DFT results

We ran GGA-PBEsol on γ-titanium aluminide (P4/mmm, no. 123) ((001) biaxial strain, ε = -1.5%) and found that its out-of-plane strain ε⊥ for the (001) orientation is 1.687 %.
We ran GGA-PBEsol on CuAu-ordered InGaP2 (P-4m2, no. 115) ((001) biaxial strain, ε = +3%) and found that its out-of-plane strain ε⊥ for the (001) orientation is -3.110 %.
We ran GGA-PBEsol on Pt2Si (I4/mmm) (-0.5% biaxial strain in the (001) plane) and found that its out-of-plane strain ε⊥ for the (001) orientation is 0.590 %.
We ran GGA-PBEsol on rutile germanium dioxide (P42/mnm, no. 136) ((001) biaxial strain, ε = -1.2%) and found that its out-of-plane strain ε⊥ for the (001) orientation is 0.792 %.
When beta-tin ((001) biaxial strain, ε = +1.6%) is calculated with GGA-PBEsol, the out-of-plane strain ε⊥ for the (001) orientation is -1.638 %.
When Ge2Si (I41/amd, no. 141) ((001) biaxial strain, ε = +3%) is calculated with GGA-PBEsol, the out-of-plane strain ε⊥ for the (001) orientation is -2.430 %.
When GeSi3 (P-4m2, no. 115) ((001) biaxial strain, ε = -1.6%) is calculated with r²SCAN, the out-of-plane strain ε⊥ for the (001) orientation is 1.156 %.
When gamma-TiCu ((001) biaxial strain, ε = +2%) is calculated with GGA-PBEsol, the out-of-plane strain ε⊥ for the (001) orientation is -2.069 %.